monoclinic HfO2 (P21/c), Mo on Hf's site, charge +1, spin 1/2, about C1 symmetry, nucleus: Mo with 7 O at 1.89 to 2.26 Å, part of the defect and with the most spin / HSE06 (remark: transition-metal guests' couplings missed their lab check; the orbital term is left out, and may be large) / isotropic ⁹⁵Mo hyperfine coupling a 86.8 MHz / axial ⁹⁵Mo hyperfine coupling b (A∥ = a + 2b) -36.0 MHz